Simulation summary

Pca2₁ Hf₀.₅Zr₀.₅O₂ with Al on 6.25% and Ta on 6.25% of the cation sites, zero external stress, single Hf₁₄Zr₁₄Al₂Ta₂O₆₄ SQS cell, lowest-lying free (unconstrained) switching path found, 32-f.u. cell; PBEsol (remark: not checked against measurements); polarization switching barrier: 28.0 meV per formula unit
HfO₂ (Pca2₁) doped with Ce at 6.25% of the cation sublattice, biaxially strained (-2%) (001) film, single Hf₃₀Ce₂O₆₄ SQS, coherent polarization reversal by exchange of the polar and nonpolar spacer layers; r2SCAN+rVV10 (remark: not checked against measurements); polarization switching barrier: 74.3 meV per formula unit; relative energy of the reversed state (initial state = 0, dopants not redistributed): 0.0 meV per formula unit; ferroelectric polarization Ps along c, half of the total reversal 2P_s: 57.4 μC cm⁻²
o-HfO₂ (Pca2₁, polar), coherent (nucleation-free) switching via the tetragonal phase, (001) film, +2% biaxial strain; LDA (remark: not checked against measurements; the tetragonal structure is no minimum here, so the path may pass by others); polarization switching barrier: 84.7 meV per formula unit; ferroelectric polarization Ps along c, half of the total reversal 2P_s: 50.6 μC cm⁻²
Ce-doped o-HfO₂ (Pca2₁) at 12.5% cation substitution with clustered dopants, stress-free Hf₂₈Ce₄O₆₄ supercell, uniform polarization switching through the Pbcm phase, oxygen passing through the cation planes; LDA (remark: not checked against measurements); polarization switching barrier: 157.7 meV per formula unit; relative energy of the reversed state (initial state = 0, dopants not redistributed): 0.1 meV per formula unit; ferroelectric polarization Ps along c, half of the total reversal 2P_s: 71.8 μC cm⁻²
Hf₀.₅Zr₀.₅O₂ in the polar orthorhombic Pca2_1 structure with Al replacing 6.25% and Ce replacing 3.12% of the cations, charge-balanced by vacancies on 1.56% of the O sites, zero external stress, single Zr₁₅Hf₁₄Al₂CeO₆₃ SQS cell, lowest-lying free (unconstrained) switching path found, 32-f.u. cell; r²SCAN (remark: not checked against measurements); polarization switching barrier: 23.4 meV per formula unit
wurtzite Al₀.₇₅Sc₀.₂₅N co-doped with Ca (4.17% of cation sites) and Zr (4.17% of cation sites), zero pressure, single Al₃₂Sc₁₂Zr₂Ca₂N₄₈ SQS realization, uniform (no nucleation or domain walls) switching through the layered hexagonal structure; PBEsol (remark: not checked against measurements); polarization switching barrier: 71.1 meV per formula unit; relative energy of the reversed state (initial state = 0, dopants not redistributed): 17.0 meV per formula unit; ferroelectric polarization Ps along c, half of the total reversal 2P_s: 107.7 μC cm⁻²
polar orthorhombic (Pca21) ZrO2 with La on 3.12% of the cation sites and F on 1.56% of the anion sites, stress-free, one quasi-random Zr31LaO63F cell, uniform polarization reversal with oxygen crossing the cation planes, through Pbcm; LDA (remark: not checked against measurements); polarization switching barrier: 129.7 meV per formula unit; relative energy of the reversed state (initial state = 0, dopants not redistributed): -0.1 meV per formula unit; ferroelectric polarization Ps along c, half of the total reversal 2P_s: 65.6 μC cm⁻²
ZrO₂ (Pca2₁) doped with Ti at 6.25% of the cation sublattice, biaxially strained (-3%) (001) film, single Zr₃₀Ti₂O₆₄ SQS, coherent polarization reversal by exchange of the polar and nonpolar spacer layers; r²SCAN (remark: not checked against measurements); polarization switching barrier: 49.8 meV per formula unit; relative energy of the reversed state (initial state = 0, dopants not redistributed): 0.0 meV per formula unit; ferroelectric polarization Ps along c, half of the total reversal 2P_s: 63.6 μC cm⁻²
polar Pca2₁ phase of Hf₀.₅Zr₀.₅O₂ with 6.25 cat.% Yb and compensating vacancies on 1.56% of O sites, fully relaxed, one Hf₁₅Zr₁₅Yb₂O₆₃ SQS, uniform shift-across (SA) switching path through Pbcm, O passing through the cation planes; LDA (remark: not checked against measurements); polarization switching barrier: 149.2 meV per formula unit; relative energy of the reversed state (initial state = 0, dopants not redistributed): 2.8 meV per formula unit; ferroelectric polarization Ps along c, half of the total reversal 2P_s: 66.3 μC cm⁻²
wurtzite GaN with Sc on 25% of the cation sites, (0001) film at +2% biaxial strain, one quasi-random Ga36Sc12N48 cell, uniform polarization reversal through the layered hexagonal structure; LDA (remark: not checked against measurements); polarization switching barrier: 270.0 meV per formula unit; relative energy of the reversed state (initial state = 0, dopants not redistributed): 2.4 meV per formula unit
polar Pca2₁ phase of ZrO₂ with 3.12 cat.% Ni and compensating vacancies on 1.56% of O sites, fully relaxed, one Zr₃₁NiO₆₃ SQS, uniform shift-across (SA) switching path through Pbcm, O passing through the cation planes; PBEsol (remark: not checked against measurements); polarization switching barrier: 134.7 meV per formula unit; relative energy of the reversed state (initial state = 0, dopants not redistributed): 0.0 meV per formula unit; ferroelectric polarization Ps along c, half of the total reversal 2P_s: 66.1 μC cm⁻²
wurtzite ZnO doped with 50% Mg on the cation sites, (0001) film biaxially strained by -2%, one Zn₂₄Mg₂₄O₄₈ SQS, P reversal in 48 f.u., lowest path found, path unconstrained; HSE06 on r2SCAN+rVV10 geometries (remark: not checked against measurements); polarization switching barrier: 55.5 meV per formula unit